DFT results

wurtzite magnesium sulphide in P63mc
functional: r2SCAN meta-GGA
Pugh's ratio B/G: 2.85
compressional wave velocity: 6.52 km/s
speed of sound (transverse waves): 3.19 km/s
Debye sound velocity vD: 3.58 km/s
TD: 377 K
κph,min: 0.90 W/mK

Bi2MgO6Sn in R3
functional: r2SCAN meta-GGA
Pugh's ratio B/G: 2.12
compressional wave velocity: 4.30 km/s
speed of sound (transverse waves): 2.31 km/s
Debye sound velocity vD: 2.58 km/s
TD: 324 K
κph,min: 0.88 W/mK

LaNiRhIn2 in P4/nmm
functional: r2SCAN meta-GGA
remark: metallic, and in good metals electrons carry most of the heat
Pugh's ratio B/G: 4.68
compressional wave velocity: 3.86 km/s
speed of sound (transverse waves): 1.58 km/s
Debye sound velocity vD: 1.78 km/s
TD: 192 K
κph,min: 0.51 W/mK

B4ScW in Immm
functional: r2SCAN meta-GGA
remark: metallic, and in good metals electrons carry most of the heat
Pugh's ratio B/G: 1.17
compressional wave velocity: 8.35 km/s
speed of sound (transverse waves): 5.27 km/s
Debye sound velocity vD: 5.80 km/s
TD: 829 K
κph,min: 2.4 W/mK

Ca2O6TiV in P21/c
functional: r2SCAN+U
Pugh's ratio B/G: 1.77
compressional wave velocity: 8.95 km/s
speed of sound (transverse waves): 5.08 km/s
Debye sound velocity vD: 5.64 km/s
TD: 756 K
κph,min: 2.2 W/mK

northupite (C2ClMgNa3O6)
functional: r2SCAN meta-GGA
Pugh's ratio B/G: 1.60
compressional wave velocity: 6.42 km/s
speed of sound (transverse waves): 3.74 km/s
Debye sound velocity vD: 4.15 km/s
TD: 523 K
κph,min: 1.4 W/mK

CaVF7 in P21/m
functional: r2SCAN meta-GGA
Pugh's ratio B/G: 2.82
compressional wave velocity: 4.56 km/s
speed of sound (transverse waves): 2.24 km/s
Debye sound velocity vD: 2.51 km/s
TD: 326 K
κph,min: 0.96 W/mK

FeMg2O6Pt in R3
functional: r2SCAN+U
Pugh's ratio B/G: 2.16
compressional wave velocity: 6.58 km/s
speed of sound (transverse waves): 3.52 km/s
Debye sound velocity vD: 3.93 km/s
TD: 535 K
κph,min: 1.6 W/mK